Simulation summary

VNbC (space group P3m1, no. 156), under biaxial strain of +4.5% in the (112̄0) plane by PBEsol => lattice constant a 3.084 Å, lattice constant c 4.930 Å, density 6.602 g/cm³, mean distance to the nearest neighbour 2.077 Å, shortest distance from C to its first shell of neighbours 2.026 Å, longest distance from C to its first shell of neighbours 2.238 Å
HgCd₂Te₃ (space group Imm2, no. 44) by PBE => lattice constant a 4.700 Å, lattice constant b 14.07 Å, lattice constant c 6.617 Å, density 6.135 g/cm³, mean distance to the nearest neighbour 2.869 Å